Computed values

an O vacancy near the interface of HfO2/SiO2 on Si(001) (model 2) (2.4 Å into amorphous SiO2 from interface 3 (second SiO2/HfO2 interface), site bonded to 2 Si) was studied in HSE06 hybrid DFT (remark: one site in one model; one charge is only metastable; this method missed its lab check), where its E(+2/0) − E_V, with E_V of Si equals -0.53 eV, its CTL (+2/0) depth below the Si CBM equals 1.65 eV, its E(+2/0) − E_V, with E_V of amorphous HfO2 equals 2.22 eV, its trap depth below the conduction band of amorphous HfO2, +2/0 transition equals 3.34 eV, its E(+2/0) − E_V, with E_V of amorphous SiO2 equals 3.11 eV and its trap depth below the conduction band of amorphous SiO2, +2/0 transition equals 4.36 eV.